Calculated properties

DFT-PBEsol predicts that tetragonal hafnium zirconate (HfZrO4) (I4_1/a) has an E − E(Pban) of 0.140 meV per atom.